Simulation summary

one-shot HSE06 on r2SCAN+rVV10 orbitals and geometries gives an isolated slab with 6 metal-atom layers built from bulk ferroelectric Pca21 HfO₂ in the (111) orientation (polar axis [001], no adsorbates) (remark: not checked against measurements; the k-mesh can miss a band edge) an IE (positive polar face) of 5.28 eV, an IP (P⁻ surface) of 7.99 eV, an electron affinity of the positive polar surface of 1.77 eV, an electron affinity of the negative polar surface of 4.48 eV and a computed electronic band gap (counting any surface states) of 3.51 eV.